PET-MAD-S 1.6 (machine-learned potential) gives orthorhombic TiWN (Imma) (remark: without LO-TO splitting) a highest phonon wavenumber at q = 0 (without LO–TO splitting) of 609 cm⁻¹.